- monoclinic Ga2O3, zinc–iron defect pair (ZnGa–FeGa), charge +2, spin 3, on the Ga site with 4 O at a mean 1.84 Å and the Ga site with 6 O at a mean 2.00 Å, about C1 symmetry, nucleus: Fe with 6 O at 1.78 to 2.16 Å, part of the defect and with the most spin: HSE (remark: transition-metal guests' couplings missed their lab check; the ground state is unsure; the orbital term is left out, and may be large) principal value of A(⁵⁷Fe) closest to zero -6.31 MHz, ⁵⁷Fe principal HFCC (middle of the three by magnitude) -11.9 MHz, largest-magnitude principal value of the ⁵⁷Fe hyperfine tensor -14.8 MHz, core contribution to A_iso(⁵⁷Fe) -20.8 MHz